Calculated properties

When tetragonal iron aluminum silicide Fe4Al3Si (space group I4/mmm, no. 139) is calculated with r2SCAN, for the best-conducting or the mean polarisation (remark: above a zero of ε1 at 2.56 eV that is too damped to count), the energy of the lowest plasmon for the best-conducting or the mean polarisation is 19.70 eV. We ran r2SCAN, for the best-conducting or the mean polarisation on tetragonal tungsten silicide WSi (space group P4/nmm, no. 129) (remark: above a zero of ε1 at 1.02 eV that is too damped to count) and found that its energy of the lowest plasmon for the best-conducting or the mean polarisation is 23.53 eV. We ran r2SCAN, for the best-conducting or the mean polarisation on cubic Mg2ZrSn intermetallic (space group Fm-3m, no. 225) and found that its energy of the lowest plasmon for the best-conducting or the mean polarisation is 13.82 eV. We ran r2SCAN, for the best-conducting or the mean polarisation on Ti3Sn (space group Cmcm) (remark: above a zero of ε1 at 0.37 eV that is too damped to count) and found that its energy of the lowest plasmon for the best-conducting or the mean polarisation is 17.33 eV. We ran r2SCAN, for the best-conducting or the mean polarisation on hexagonal manganese palladium germanide MnPdGe (space group P-62m, no. 189) (remark: above a zero of ε1 at 2.45 eV that is too damped to count) and found that its energy of the lowest plasmon for the best-conducting or the mean polarisation is 16.12 eV. When monoclinic Pt3Si is calculated with r2SCAN, for the best-conducting or the mean polarisation (remark: above a zero of ε1 at 0.30 eV that is too damped to count), the energy of the lowest plasmon for the best-conducting or the mean polarisation is 18.81 eV. When tetragonal Cu2Sn intermetallic (space group P4/nmm, no. 129) is calculated with r2SCAN, for the best-conducting or the mean polarisation, the energy of the lowest plasmon for the best-conducting or the mean polarisation is 14.27 eV. We ran r2SCAN, for the best-conducting or the mean polarisation on orthorhombic Sc3Mg4Al intermetallic (space group Immm, no. 71) (remark: above a zero of ε1 at 0.88 eV that is too damped to count) and found that its energy of the lowest plasmon for the best-conducting or the mean polarisation is 12.45 eV.